Formula, Symmetry, Theory, Result
Y3O, P6322, r²SCAN, avg. Bader vol. (Y) 26.6 Å^3; avg. Bader vol. (O) 13.8 Å^3
AlBS3, Cmc2_1, r²SCAN+rVV10, per-atom electron population of the occupied Al(3p) states 1.7; per-atom electron population of the occupied B(2p) states 2.3; per-atom electron population of the occupied S(3p) states 4.5; S 3p-band center vs. VBM (occupied states) -3.01 eV